First-principles data

LiAuAsCl (space group Pmmn), (010) facet, 9.5 Å slab / PBE+D3(BJ) (remark: doubtful: it includes the strain energy of another functional's geometry) / surface energy σ 0.65 J/m²
BaCoNiAs2 (space group I-4m2), (100) surface, 4.0 Å film / SevenNet-l3i5 (machine-learned potential) / surface energy σ 0.62 J/m²
MoCrB₂ (space group I4₁md), (110) facet, 6.4 Å slab / SevenNet-0 (machine-learned potential) / surface energy σ 2.49 J/m²
ZrTiSi2 (space group Pmn21), (010) surface, 13.4 Å film / MACE-MPA-0 (machine-learned potential) / surface energy σ 2.24 J/m²
Co₂ZrSi₂ (space group I4/mmm), (100) facet, 3.7 Å slab / SevenNet-l3i5 (machine-learned potential) / surface energy σ 2.20 J/m²
cubic boron arsenide, (110) facet, 11.8 Å slab / SevenNet-l3i5 (machine-learned potential) / surface energy σ 1.01 J/m²
HgZnSeTe (space group P3m1), (112̄0) facet, 8.5 Å slab / DFT-LDA / surface energy σ 0.24 J/m²
SrGaAl2As (space group P3m1), (11-20) surface, 4.2 Å film / DFT (PBEsol) / surface energy σ 0.69 J/m²
AuGa (space group Pnma), (001) surface, 9.7 Å film / DFT (PBE) / surface energy σ 0.79 J/m²
niobium, (110) facet, 18.5 Å slab / WC (remark: doubtful: it includes the strain energy of another functional's geometry) / surface energy σ 2.26 J/m²; vs expt.: Nb (Im-3m): mean surface energy 2.1 J/m² (high temperature, near melting point)
CoAg (space group P4/nmm), (110) facet, 7.7 Å slab / DFT (PBEsol) / surface energy σ 1.57 J/m²
indium phosphide, (110) facet, 8.4 Å slab / DFT (PBEsol) (remark: doubtful: it includes the strain energy of another functional's geometry) / surface energy σ 0.68 J/m²; vs expt.: surface energy 0.86 J/m² ((110) face, fracture surface energy)